DFT results

VSi2 (P6_222, hexagonal), random distribution of silicon vacancies, concentration 9% on the silicon sublattice, 5.8 per 100 sites overall by DFT (PBEsol) -> smallest nearest-neighbour separation between vanadium atoms 2.90 Å, shortest V–Si distance 2.40 Å, smallest nearest-neighbour separation between silicon atoms 2.39 Å